## HCl (Pnma, no. 62), at 3 GPa
TASK results
electron band mass: 0.67 m_e

## Ni2CuIn2 (P3m1)
MACE-MPA-0 (machine-learned potential) results
formation enthalpy: -0.07 eV per atom

## Ga6S2Se2Te5 (C2/m, no. 12)
rev-vdW-DF2 results
mean atomic volume: 25.9 Å^3/atom

## CaSiF6 (R-3, no. 148)
HSE06 results
mean atomic volume: 14.9 Å^3/atom

## Pt12Cr3Mn (Im-3m, no. 229)
r2SCAN results
a-axis lattice constant: 7.797 angstrom
density: 17.88 g/cm³
average nearest-neighbor distance: 2.749 angstrom

## Sn3AuBa (I4mm, no. 107)
LDA results
near-Fermi-level density of states (DOS, window half-width ≈ 0.2 eV): 0.303 states/eV per atom

## AlNi4Y2Si3 (P-4m2, no. 115), -1.6% biaxial strain in the (001) plane
PET-OMat-S (machine-learned potential) results
E_strained − E_unstrained: 3.424 meV atom⁻¹
average in-plane normal stress (+ tensile, − compressive): -2.296 GPa

## GaV2B (P6_3/mmc, no. 194)
HSE06 results
mean atomic volume: 12.2 Å^3/atom